When Mn2AuC (P63/mmc) is calculated with r²SCAN, the unscreened Drude plasma energy is 2.32 eV, the lowest of the three principal unscreened plasma energies is 1.84 eV, the energy of the lowest-lying plasmon is 10.92 eV, the −ε_1/ε_2 at 633 nm is 0.24, the solar absorptivity of the opaque material is 40 % and the visible light transmittance of a 10 nm film is 26 %.
We ran r²SCAN on Ag5Au2Bi intermetallic (No. 71) and found that its unscreened Drude plasma energy is 6.40 eV, its lowest of the three principal unscreened plasma energies is 6.25 eV, its −ε_1/ε_2 at 633 nm is 1.1, its solar absorptivity of the opaque material is 24 %, its visible light transmittance of a 10 nm film is 28 % and its spectral extent of optical hyperbolicity is 0.00 eV.
We ran r²SCAN on YCuGe3 (P2/m) and found that its unscreened Drude plasma energy is 3.23 eV, its lowest of the three principal unscreened plasma energies is 2.07 eV, its energy of the lowest-lying plasmon is 15.71 eV, its −ε_1/ε_2 at 633 nm is 0.04, its solar absorptivity of the opaque material is 40 % and its visible light transmittance of a 10 nm film is 19 %.
We ran r²SCAN on Pd2TeSe2 (No. 11) and found that its unscreened Drude plasma energy is 3.46 eV, its lowest of the three principal unscreened plasma energies is 2.27 eV, its energy of the lowest-lying plasmon is 16.28 eV, its −ε_1/ε_2 at 633 nm is 0.35, its solar absorptivity of the opaque material is 41 % and its visible light transmittance of a 10 nm film is 29 %.
When SrPdAg4 intermetallic (No. 187) is calculated with r²SCAN, the unscreened Drude plasma energy is 5.59 eV, the lowest of the three principal unscreened plasma energies is 5.29 eV, the energy of the lowest-lying plasmon is 6.28 eV, the −ε_1/ε_2 at 633 nm is 1.7, the solar absorptivity of the opaque material is 30 % and the visible light transmittance of a 10 nm film is 53 %.
We ran r²SCAN on Ca3Cu2Ga3 intermetallic (No. 63) and found that its unscreened Drude plasma energy is 3.40 eV, its lowest of the three principal unscreened plasma energies is 2.58 eV, its energy of the lowest-lying plasmon is 12.52 eV, its −ε_1/ε_2 at 633 nm is 0.40, its solar absorptivity of the opaque material is 36 % and its visible light transmittance of a 10 nm film is 29 %.
We ran r²SCAN on SrLa2Ag2 (Cmcm) and found that its unscreened Drude plasma energy is 2.79 eV, its lowest of the three principal unscreened plasma energies is 1.96 eV, its energy of the lowest-lying plasmon is 10.43 eV, its −ε_1/ε_2 at 633 nm is 0.68, its solar absorptivity of the opaque material is 38 % and its visible light transmittance of a 10 nm film is 40 %.
When Mg8Ni intermetallic (No. 139) is calculated with r²SCAN, the unscreened Drude plasma energy is 5.66 eV, the lowest of the three principal unscreened plasma energies is 5.52 eV, the energy of the lowest-lying plasmon is 11.38 eV, the −ε_1/ε_2 at 633 nm is 1.2, the solar absorptivity of the opaque material is 21 % and the visible light transmittance of a 10 nm film is 17 %.
We ran r²SCAN on Sr2Ni2Ga3 intermetallic (No. 12) and found that its unscreened Drude plasma energy is 3.71 eV, its lowest of the three principal unscreened plasma energies is 2.98 eV, its energy of the lowest-lying plasmon is 12.41 eV, its solar absorptivity of the opaque material is 45 %, its visible light transmittance of a 10 nm film is 30 % and its spectral extent of optical hyperbolicity is 0.00 eV.
We ran r²SCAN on beta-Pt2Si and found that its unscreened Drude plasma energy is 3.97 eV, its lowest of the three principal unscreened plasma energies is 3.66 eV, its energy of the lowest-lying plasmon is 15.87 eV, its solar absorptivity of the opaque material is 47 %, its visible light transmittance of a 10 nm film is 15 % and its spectral extent of optical hyperbolicity is 0.11 eV.
We ran r²SCAN on TiNbAs (Pmmn) and found that its unscreened Drude plasma energy is 3.41 eV, its lowest of the three principal unscreened plasma energies is 2.64 eV, its energy of the lowest-lying plasmon is 19.71 eV, its solar absorptivity of the opaque material is 41 %, its visible light transmittance of a 10 nm film is 20 % and its spectral extent of optical hyperbolicity is 0.00 eV.
We ran r²SCAN on La2MgGe2 (P4/mbm) and found that its unscreened Drude plasma energy is 2.27 eV, its lowest of the three principal unscreened plasma energies is 2.13 eV, its energy of the lowest-lying plasmon is 13.45 eV, its solar absorptivity of the opaque material is 52 %, its visible light transmittance of a 10 nm film is 21 % and its spectral extent of optical hyperbolicity is 0.00 eV.
When Mg5Au2 intermetallic (No. 72) is calculated with r²SCAN, the unscreened Drude plasma energy is 6.63 eV, the lowest of the three principal unscreened plasma energies is 6.37 eV, the energy of the lowest-lying plasmon is 9.80 eV, the −ε_1/ε_2 at 633 nm is 0.93, the solar absorptivity of the opaque material is 20 % and the visible light transmittance of a 10 nm film is 23 %.
When nickel tin antimonide (Ni7SnSb2) (No. 139) is calculated with r²SCAN, the unscreened Drude plasma energy is 3.71 eV, the lowest of the three principal unscreened plasma energies is 3.42 eV, the energy of the lowest-lying plasmon is 16.63 eV, the −ε_1/ε_2 at 633 nm is 0.69, the solar absorptivity of the opaque material is 36 % and the visible light transmittance of a 10 nm film is 33 %.
We ran r²SCAN on NbMo (Imma) and found that its unscreened Drude plasma energy is 7.31 eV, its lowest of the three principal unscreened plasma energies is 7.08 eV, its energy of the lowest-lying plasmon is 11.03 eV, its −ε_1/ε_2 at 633 nm is 0.07, its solar absorptivity of the opaque material is 33 % and its visible light transmittance of a 10 nm film is 16 %.
When calcium copper nitride (Ca6CuN) (No. 12) is calculated with r2SCAN+rVV10, the unscreened Drude plasma energy is 2.84 eV, the lowest of the three principal unscreened plasma energies is 2.64 eV, the energy of the lowest-lying plasmon is 9.70 eV, the −ε_1/ε_2 at 633 nm is 0.95, the solar absorptivity of the opaque material is 40 % and the visible light transmittance of a 10 nm film is 64 %.